First-principles data

| compound | symmetry | theory | mean electron effective mass [m_e] |
|---|---|---|---|
| marcasite-type FeP2 | Pnnm | LDA | 1.14 |
| Ga5Al3N8 | P3m1 | PBEsol | 0.23 |